Calculated properties

Experimentally, ZnSnO3 (R-3) has a = 5.284, c = 14.091 Å (ilmenite, powder X-ray diffraction). Within DFT-PBE, ilmenite ZnSnO<sub>3</sub> is found to have a crystal density of 6.458 g cm⁻³, a nearest-neighbor distance averaged over all atoms of 2.058 Å, a unit-cell parameter a of 5.378 Å, a unit-cell parameter c of 14.29 Å and a mean separation ⟨d⟩ between zinc and its 6 closest neighbors of 2.198 Å.
Tl6NbAsSe8 (P-43m) was studied in DFT-PBE, where its crystal density equals 6.539 g cm⁻³, its nearest-neighbor distance averaged over all atoms equals 2.724 Å, its unit-cell parameter a equals 8.013 Å, its mean separation ⟨d⟩ between arsenic and its 4 closest neighbors equals 2.373 Å and its mean separation ⟨d⟩ between niobium and its 4 closest neighbors equals 2.417 Å.